{"formula": "AlGaO3", "sg": "Pna21", "case": "Ga self-interstitial (Ga_i), under the most favorable growth conditions for the defect", "xc": "r2SCAN with HSE06 band edges", "formation energy with Fermi level in mid gap [eV]": 0.30}
{"formula": "tetragonal arsenic(V) oxide", "case": "Si dopant on an As site (SiAs), lattice site 4a (0.72 0.72 0), host decomposition products as atomic reservoirs", "xc": "r2SCAN with HSE06 band edges", "remark": "further charges may be stable", "formation energy with Fermi level in mid gap [eV]": 1.54}
{"formula": "cubic perovskite potassium magnesium fluoride", "case": "H at an interstitial site (H_i), under the most favorable growth conditions for the defect", "xc": "r2SCAN with HSE06 band edges", "formation energy with Fermi level in mid gap [eV]": 2.36}
{"formula": "P2N6H10S", "sg": "P21/c", "case": "Cl dopant on a S site (ClS), equilibrated with the crystal's decomposition phases", "xc": "r2SCAN+rVV10 with HSE06 band edges", "formation energy with Fermi level in mid gap [eV]": 1.97}